Calculated properties

| Crystal | Symmetry | Method | E_f [eV atom⁻¹] |
|---|---|---|---|
| Ge1 Mo1 Si5 W2 | I4mm | DFT-PBE | -0.30 |